DFT results

PET-MAD (a learned potential, unrelaxed) run on Se replacing Si in the amorphous Ti0.50(Si,Ge)0.50 contact film on Si0.5Ge0.5 (site 20, 6 Ti and 1 Si neighbors, wide sample 9) finished: segregation energy ΔE_seg vs. bulk = -2.27 eV
r2SCAN (VASP, relaxed) run on tin incorporated in the film on the silicon site surrounded by 1 titanium and 3 silicon atoms (site 1) in sample 10 of silicon contacted with amorphous Ti0.50Si0.50 finished: segregation energy ΔE_seg vs. bulk = -0.246 eV, shift in the Schottky barrier for electrons = -0.0159 eV, added volume ΔV from the dopant = 7.18 Å³
r2SCAN (VASP, relaxed, force limit: 0.01) run on boron incorporated in the film on the silicon site surrounded by 5 titanium and 3 silicon atoms (site 11) in sample 4 of silicon contacted with amorphous Ti0.33Si0.67 finished: segregation energy ΔE_seg vs. bulk = -0.703 eV, shift in the Schottky barrier for electrons = -0.212 eV, added volume ΔV from the dopant = -0.725 Å³
r2SCAN (VASP, relaxed) run on Se for Si in plane 1 (site 1, with 2 Ti and 3 Si as neighbours) at a contact of amorphous Ti0.33Si0.67 on Si, sample 1 finished: segregation energy ΔE_seg vs. bulk = -1.20 eV, shift in the Schottky barrier for electrons = -0.233 eV, added volume ΔV from the dopant = 4.65 Å³